Compound  Case  Functional  Remark  Vertical optical transition energy for electron ionization at q = 0 [eV]  Vertical PL energy, valence band hole captured by the defect at q = 0 [eV]  Vertical optical ionization energy, hole to the valence band, initial charge state +1 [eV]
zincblende ZnS  substitutional scandium on the zinc site, spin magnetic moments of 0 and 1 μB in charge states +1 and 0, respectively  HSE  such energies were too low in their lab check  0.69  2.69  3.37